crystal  system  method  remark  highest occupied level of the slab (before the step, relative to vacuum) [eV]  lowest unoccupied level of the slab (before the step, relative to vacuum) [eV]
amorphous SiO₂ with a surface concentration of 1.4 free –OH sites/nm²  etch step (*O)2SiF2 + HF(g) → (*O)SiF3 + *OH (HF breaking the Si-O back bond; once the site has reacted with 1 HF), cleavage of the 1.59 Å bond of the Si initially coordinated by F at 1.58 and 1.58 Å and O at 1.59 and 1.61 Å, cell area 1.45 nm²  r²SCAN+rVV10  one patch of a glass that a learned potential made; one site of one small amorphous model; the surface is metastable, as it has a lower form  -8.19  -2.19